Computed values

* NHNH* → NHN* + H* on W(110): harmonic transition-state theory on r²SCAN+rVV10//rev-vdW-DF2 (remark: the same calculation in rev-vdW-DF2 missed its lab check on barriers) log10 k_fwd (s⁻¹) at 200 °C 2.2, log10 k_fwd (s⁻¹) at 300 °C 4.2, log10 k_fwd (s⁻¹) at 400 °C 5.6, log10 of the reverse reaction rate per site in s⁻¹ at unit coverages and 300 °C -2.4, log10 of the probability of reaction per surface impingement from the gas at 300 °C 0.0
* wurtzite AlN doped with 25% Yb on the cation sites, zero stress, one Al36Yb12N48 SQS supercell, best unconstrained minimum-energy path found for switching 48 f.u.: r²SCAN+rVV10 (remark: not checked against measurements) switching barrier Eb 69.6 meV per formula unit
* OH-terminated amorphous HfO2 (6.7 OH nm⁻²), tricarbonyl(trimethylenemethane)ruthenium adsorbed on a full inhibitor layer of bis(dimethylamino)dimethylsilane (bound by SiMe2(NMe2)2 + H* → SiC4H12N* + C2H7N; 1.7 per nm²), 1.19 nm² of surface per supercell: ωB97M-V//r²SCAN+rVV10 (remark: not checked against measurements; one patch of a glass that a learned potential made) ΔE_ads for the molecularly adsorbed state (negative = stable) -0.63 eV
* tetragonal pentatungsten trisilicide (I4/mcm), V_W, tungsten site at Wyckoff position 4b: r²SCAN + dilute-defect thermodynamics (remark: not checked against measurements) E_f,eff (low T, stoichiometric composition) 0.51 eV
* antipolar orthorhombic (Pbca) ZrO2 with Y on 6.25% of the cation sites and compensating vacancies on 1.56% of the O sites, clamped to the polar phase's (111) plane at 0% biaxial strain, in its own lowest orientation, one quasi-random Zr30Y2O63 cell: r2SCAN (remark: not checked against measurements) energy relative to the polar orthorhombic Pca2_1 film -5.2 meV per formula unit
* SiCl4 adsorbed at the a-Si3N4 surface with 4.3 nm⁻² NH2 and 4.3 nm⁻² NH, coverage 0.86 × 10¹⁴ cm⁻², molecular state: RPA+rSE@PBEsol//r²SCAN+rVV10 (remark: not checked against measurements; one small patch, and a learned potential made the glass; the surface is metastable, as it has a lower form; a bond of the surface opens) ΔE_ads (negative means binding) -0.89 eV
* the aqueous cleavage of the Si-N bond of SiF3-NHSiH3 (a cluster model of silicon nitride) by water (helped by H2SO4), 3 further explicit waters, etchant at 1 mol/L, its parts already together, associative path: r²SCAN-D4/SMD//B3LYP-D4 (remark: this method missed its lab check) ΔG of the reactant complex vs. separated reactants (25 °C) 25.0 kJ mol⁻¹, G_rel of the 1st TS (forming Si–O bond, 25 °C, zero at separated reactants) 42.9 kJ mol⁻¹, relative free energy ΔG of the adduct IM1 at 25 °C (separated reactants taken as zero) 15.5 kJ mol⁻¹, TS2 free energy referenced to the free reactants (H-transfer step, T = 25 °C) 15.8 kJ mol⁻¹, G(INT2, adduct) − G(separated reactants) at 25 °C 15.6 kJ mol⁻¹, ΔG(TS3, Si–O formation) vs. separated reactants at 25 °C 16.7 kJ mol⁻¹
* bare cubic TaN(100), distorted, Si atom (in ClH2Si; bonded to 2 H and Cl, and to Ta of the surface) of reacted SiH2Cl2 (split into ClH2Si (on Ta) and Cl (on Ta)), coverage 0.65 per nm²: r²SCAN+rVV10 (remark: the thin slab distorts; the surface is metastable, as it has a lower form; other products may be lower) silicon–hydrogen bond length 1.49 Å, silicon–chlorine bond length 2.25 Å, Si(adsorbate)-Ta(surface) bond distance 2.63 Å, vertical position with respect to the top non-H surface atom prior to adsorption 2.0 Å
* the aqueous cleavage of the Si-Si bond of Si(SiH3)3-SiH3 (a cluster model of silicon) by HF, 3 further explicit waters, etchant at 1 mol/L, an alternative to the lowest path found, direct path with no adduct: ωB97M-V/C-PCM//B3LYP-D4 (remark: this method missed its lab check) effective activation Gibbs energy at 25 °C (maximum rise above the lowest preceding minimum, reactants included) 163.1 kJ mol⁻¹
* CHC adsorbed on Al/Ru-terminated RuAl(110), slab area 1.01 × 10⁻¹⁴ cm² per cell: rev-vdW-DF2 work function Φ at 3.9 nm⁻² 4.75 eV, adsorbate Bader charge, averaged over the adlayer, at 3.9 adsorbates/nm² -1.46 e, work function Φ at 4.9 nm⁻² 4.58 eV, adsorbate Bader charge, averaged over the adlayer, at 4.9 adsorbates/nm² -1.23 e, work function Φ at 5.9 nm⁻² 4.38 eV, adsorbate Bader charge, averaged over the adlayer, at 5.9 adsorbates/nm² -1.06 e
* doubly H-occupied O vacancy in amorphous indium gallium zinc oxide (In:Ga:Zn = 1:2:1): HSE06 (remark: a learned potential made the glass; not checked against measurements) SD across sites of the lowest single-hop Ea (2 M–H → M–H + OH, charge state 0) 0.25 eV, standard deviation of the minimum single-jump activation energy across sites (H hopping among metals, charge 0) 0.43 eV
* dissociative attachment of a free electron to an isolated OsBr molecule to form Os⁻ and Br: PBE0-D3(BJ)//ωB97X-D3(BJ) (remark: not checked against measurements; includes a large, rough spin-orbit shift) thermodynamic energy threshold E_thr at 0 K 2.16 eV